DFT results

formula & case & theory & remark & barrier to aluminum migration by an interstitial or interstitialcy mechanism along [-101] [eV] & barrier to aluminum migration by an interstitial or interstitialcy mechanism along [1-21] [eV] \\
\hline
Al diffusion along the coincidence interface of Rh(111) with O-terminated α-quartz SiO$_2$(0001) & 13:4 supercell match, relative rotation 13.9°, with the strain (-1.5% and -1.5%) applied to SiO$_2$ & DFT (r2SCAN) & this method missed its lab check; an idealized interface; metastable, as the host can rebuild around the defect & 1.77 & 1.77 \\